{"compound": "TbPtAs", "space_group": "P6₃mc", "method": "r2SCAN meta-GGA", "shear modulus [GPa]": 46, "Young modulus [GPa]": 123}
{"compound": "TlGaAlF₇", "space_group": "C2/m", "method": "r²SCAN+rVV10", "shear modulus [GPa]": 36, "Young modulus [GPa]": 87}
{"compound": "ScMgAg", "space_group": "P4/mmm", "method": "r2SCAN meta-GGA", "shear modulus [GPa]": 31, "Young modulus [GPa]": 81}
{"compound": "WXe₂Cl₆", "space_group": "Fm-3m", "method": "r²SCAN+rVV10", "shear modulus [GPa]": 1, "Young modulus [GPa]": 3}
{"compound": "Y₃FeAl₃Ge₂", "space_group": "P-62m", "method": "r2SCAN meta-GGA", "shear modulus [GPa]": 72, "Young modulus [GPa]": 170}
{"compound": "UFeNiSi₂", "space_group": "P4/nmm", "method": "r2SCAN meta-GGA", "shear modulus [GPa]": 86, "Young modulus [GPa]": 218}
{"compound": "europium monosilicide", "space_group": "Cmcm", "method": "r2SCAN meta-GGA", "shear modulus [GPa]": 37.7, "Young modulus [GPa]": 92}
{"compound": "dinickel boride", "space_group": "I4/mcm", "method": "GGA-PBE", "shear modulus [GPa]": 101, "Young modulus [GPa]": 268}
{"compound": "GdCrB₄", "space_group": "Cmmm", "method": "r2SCAN meta-GGA", "shear modulus [GPa]": 205.7, "Young modulus [GPa]": 459}
{"compound": "Na₄OI₂", "space_group": "I4/mmm", "method": "GGA-PBE", "shear modulus [GPa]": 11.9, "Young modulus [GPa]": 30}
{"compound": "Zr6InPb", "space_group": "Fm-3m", "method": "r2SCAN meta-GGA", "shear modulus [GPa]": 48, "Young modulus [GPa]": 124}
{"compound": "Li2TaNbO4", "space_group": "P-6m2", "method": "r2SCAN meta-GGA", "shear modulus [GPa]": 90, "Young modulus [GPa]": 229}
{"compound": "Mg₃Au₂In₃", "space_group": "P4/mmm", "method": "GGA-PBE", "shear modulus [GPa]": 14, "Young modulus [GPa]": 37}
{"compound": "Li₂Be₃GeN₄", "space_group": "P-3m1", "method": "r2SCAN meta-GGA", "shear modulus [GPa]": 90, "Young modulus [GPa]": 218}
{"compound": "RbSc(CO₃)₂", "space_group": "R-3m", "system": "NSP calculation", "method": "r2SCAN meta-GGA", "shear modulus [GPa]": 29, "Young modulus [GPa]": 73}
{"compound": "NbNiPd", "space_group": "Imm2", "method": "r2SCAN meta-GGA", "shear modulus [GPa]": 66.5, "Young modulus [GPa]": 180}